{"formula": "YNi2Rh3", "sg": "P6/mmm, no. 191", "xc": "HSE", "theoretical E_gap [eV]": 0.00}
{"formula": "Fe6NiGe6", "sg": "Immm, no. 71", "xc": "HSE", "theoretical E_gap [eV]": 0.00}
{"formula": "TlAgTeCl6", "sg": "P312, no. 149", "xc": "HSE", "theoretical E_gap [eV]": 2.98}
{"formula": "La3CSe2", "sg": "C2/c, no. 15", "xc": "r²SCAN+rVV10", "theoretical E_gap [eV]": 0.00}
{"formula": "Ta5Si3N", "sg": "P63/mcm, no. 193", "xc": "r²SCAN", "theoretical E_gap [eV]": 0.00}
{"formula": "LuMnPO", "sg": "Pmc21", "xc": "HSE", "theoretical E_gap [eV]": 0.38}
{"formula": "CaSc2Pd9", "sg": "R-3m", "xc": "r²SCAN", "theoretical E_gap [eV]": 0.00}
{"formula": "Sr2CaSnS4", "sg": "P2/m, no. 10", "xc": "HSE", "theoretical E_gap [eV]": 2.45}